| compound | space group | system | method | enthalpy of solution of Ta substituting for Zr [eV] | enthalpy of solution of Ta substituting for Zr at the solubility limit [eV] | change in supercell volume on replacing one zirconium atom with tantalum [Å^3] |
|---|---|---|---|---|---|---|
| ordered Hf<sub>0.8</sub>Zr<sub>0.2</sub>N | I4/m | dilute limit of Ta doping | PBEsol | -0.98 | 0.43 | -2.9 |